Crystal; Symmetry; Case; Theory; Result; experiment
Fe4Co3Ni9; P-4m2; -; mBEEF; "density of states within about 0.4 eV of the Fermi level 0.571 states/eV per atom; spin polarisation near the Fermi level -49.71 %; largest spin moment on one atom 3.169 μB"; -
Si3Ti2; Fmmm, No. 69; neutral interstitial hydrogen atom, 30 atoms per supercell; r2SCAN; density of states within about 0.4 eV of the Fermi level 0.336 states/eV per atom; -
VPt4SSe9; P3m1; -; rVV10; "density of states within about 0.4 eV of the Fermi level 0.371 states/eV per atom; spin polarisation near the Fermi level 48.03 %; largest spin moment on one atom 1.521 μB"; -
Ge3PS4Y8; R-3m, No. 166; neutral interstitial yttrium, 32 atoms per supercell; PBEsol; density of states within about 0.4 eV of the Fermi level 0.296 states/eV per atom; -
delafossite CoO2Pd; -; hafnium substitutional on cobalt, site fraction 1/7; PBEsol; density of states within about 0.4 eV of the Fermi level 0.365 states/eV per atom; -
Cu5O8Zn; F-43m, No. 216; -; r2SCAN; "density of states within about 0.4 eV of the Fermi level 0.348 states/eV per atom; spin polarisation near the Fermi level 56.56 %; largest spin moment on one atom 0.949 μB"; -
Au2Pd3Sn2; C2/m, No. 12; -; HSE06; density of states within about 0.4 eV of the Fermi level 0.284 states/eV per atom; -
beta-tungsten; -; -; PBEsol; density of states within about 0.4 eV of the Fermi level 0.440 states/eV per atom; -
Co2GaW; P4/mmm, No. 123; neutral antisite cobalt on the tungsten sublattice, 32 atoms per supercell; r2SCAN; density of states within about 0.4 eV of the Fermi level 0.672 states/eV per atom; -
InPd3; Pm-3m, No. 221; copper substitutional on palladium, site fraction 1/24; SOGGA11; density of states within about 0.4 eV of the Fermi level 0.692 states/eV per atom; -
Fe3Si; Fm-3m; -; WC; "density of states within about 0.4 eV of the Fermi level 0.928 states/eV per atom; spin polarisation near the Fermi level 19.11 %; largest spin moment on one atom 2.450 μB"; ordered moment 2.3 μB (DO3, for Fe, B site, neutron diffraction)
CoSi4; I4/mmm, No. 139; palladium substitutional on cobalt, site fraction 1/5; HSE06; density of states within about 0.4 eV of the Fermi level 0.197 states/eV per atom; -
HfSeTe7Zr3; Pm, No. 6; arsenic substitutional on tellurium (site 5 of 7), site fraction 1/14; HSE06+D3(BJ); density of states within about 0.4 eV of the Fermi level 0.168 states/eV per atom; -
AgInPt6; P4/mmm, No. 123; lithium substitutional on silver, site fraction 1/4; HSE06; density of states within about 0.4 eV of the Fermi level 0.644 states/eV per atom; -
C3Nb3Ti; R3m, No. 160; neutral interstitial nitrogen atom, 28 atoms per supercell; r²SCAN+SOC; density of states within about 0.4 eV of the Fermi level 0.324 states/eV per atom; -
AgPt9V2; P4/mmm, No. 123; neutral missing platinum atom (site 2 of 4), 24 atoms per supercell; PBEsol; "density of states within about 0.4 eV of the Fermi level 0.971 states/eV per atom; spin polarisation near the Fermi level 15.03 %; net spin moment of the cell 0.915 μB; largest spin moment on one atom 0.309 μB"; -